Calculated properties

r2SCAN gives Pd substituting for Co in Sc2RuCo (P4/mmm) (1 in 8) a density of states within about 0.4 eV of the Fermi level of 0.535 states/eV per atom.